## the reactant complex of the gas-phase abstraction Pt(CH3)2(cod) + NH2 → Pt(cyclo[CH2CH2CHCHCH2CHCHCH])(CH3)2 + NH3, doublet; cod: 1,5-cyclooctadiene
r²SCAN-D4//ωB97X-D3(BJ) results
remark: not checked against measurements
enthalpy at 298 K relative to the separated reactants: -43.8 kJ/mol

## Si-Si bond cleavage in Si(SiH3)F2-SiH3 (a cluster model of silicon) by HF2⁻ in aqueous solution, extra explicit waters: 4, etchant: 1 M, mechanism: associative
r²SCAN-D4/SMD//B3LYP-D4 results
remark: this method missed its lab check; no saddle was found, so a constrained structure stands in for it
Gibbs energy of the first transition state relative to the separated reactants (Si-F forms, 25 °C): 30.4 kJ/mol

## the reaction CH3CH2OH* → CH3CHOH* + H* on Ru(0001) precovered with 2.0 CH2CHCHCH2 per nm², 1.02 nm² cell
rev-vdW-DF2 results
remark: not checked against measurements
reaction energy (each species adsorbed separately): -0.20 eV

## otherwise H-covered Si(110), reaction F* + H* → HF(g) (recombinative desorption) at two top atoms that face each other across a trough (Si-F and Ge-H), 1.25 nm² cell
transition-state theory on rev-vdW-DF2//r²SCAN+rVV10 results
remark: r2SCAN+rVV10 missed its lab check on barriers; the products lie above the transition state; the saddle may be that of another motion
log10 of the rate constant of crossing the barrier in s⁻¹ (400 °C): -5.5
log10 of the rate constant of crossing the barrier in s⁻¹ (600 °C): -1.1
log10 of the rate constant of crossing the barrier in s⁻¹ (800 °C): 1.7
log10 of the rate constant of crossing the barrier in s⁻¹ (1000 °C): 3.6

## pristine rutile GeO2(110) after adsorption of 5.6 HCl/nm², simulation cell with a 1.07 nm² cross-section parallel to the surface
r²SCAN+rVV10 results
remark: from a provisional projection; sensitive to the slab's thickness
mean ICOHP of the intact back bonds to O before the modification (surface Ge bonded to 1 Cl of the added atoms): -6.25 eV
mean ICOHP of the intact back bonds to O after the modification (surface Ge bonded to 1 Cl of the added atoms): -5.44 eV

## α-Al2O3 in R-3c, Ta_{i}, charge +2, spin 1/2, about Ci symmetry, nucleus: Al with 6 O at 1.82 to 2.02 Å, 3.71 Å from the atom with the most spin, mean of 4 alike
PBEsol on HSE06 geometries results
remark: this charge is never the stable one
quadrupole coupling eQVzz/h of ²⁷Al: -3.14 MHz
net spin on the atom (in its Voronoi cell): 0.003 electrons

## tetragonal TiSrO3, Au_{Ti}, charge 0, spin 1/2, about C1 symmetry, nucleus: Ti with 6 O at 1.83 to 2.02 Å, 3.95 Å from the atom with the most spin
r²SCAN on HSE06 geometries results
remark: this charge is never the stable one; some of the distortion may be the host's own
net spin on the atom (in its Voronoi cell): 0.034 electrons

## amorphous InGaZnO4 of low density (4.75 g/cm³), In atom (neighbours O at 2.11, 2.13, 2.20, 2.24, 2.25 and 2.38 Å; nearest metal Ga at 3.04 Å; 3.68 Å from the defect) at interstitial H (charge 0; as a hydroxyl; nearest metals Ga at 2.4 Å, Zn at 2.6 Å, In at 2.7 Å, Ga at 3.2 Å and Zn at 3.2 Å)
r²SCAN results
remark: a learned potential made the glass; it may ionize in a larger cell
net s spin on the atom (in its PAW sphere): 0.008 electrons
net p spin on the atom (in its PAW sphere): 0.000 electrons
net d spin on the atom (in its PAW sphere): 0.001 electrons

## ordered Mg0.75Cd0.25Te in P-43m, Cr_{Cd}, alloy with an ordered atomic arrangement
DD-RSH-CAM results
remark: a charge may not be stable; this method missed its lab check
highest stable charge: 1 e

## α-In2Se3-type Ga2SSe2 monolayer ordered Se-Ga-S-Ga-Se upward, optimized from a polar initial structure, lower metal tetrahedrally and upper metal octahedrally coordinated
LDA results
remark: not checked against measurements
valence band maximum relative to the vacuum above: -6.368 eV
conduction band minimum relative to the vacuum above: -5.056 eV

## clean rutile TiO2(110), ordered monolayer of the amine C10H6F17N (R-NH2 → RNH2*, R = 1H,1H,2H,2H-perfluorodecyl), coverage 2.09 molecules nm⁻², 2 per surface cell
r²SCAN+rVV10 on rev-vdW-DF2 geometries results
remark: this kind of calculation missed its lab check; sensitive to the slab's thickness; such changes were mostly too negative
change in work function on coating (the step in the vacuum level, with no band bending): -0.76 eV

## β-Si3N4(0001) with 6.0 OH and 6.0 NH per nm², Ti atom (in C8H25N4Ti; bonded to 4 N, and to O of the surface) of reacted Ti(NMe2)4 (turned into C8H25N4Ti (with H from the slab, on O)), coverage 0.67 per nm²
PBEsol ΔSCF on r²SCAN+rVV10 geometries results
remark: its lab check passed, but had no case like this; the surface is metastable, as it has a lower form; its calibration, in a metal, may not carry over; other products may be lower; less sure for a transition metal in a compound
core-level Ti 2p3/2 binding energy (from the vacuum level of the adsorbate-free surface, calibrated to one measured line): 460.91 eV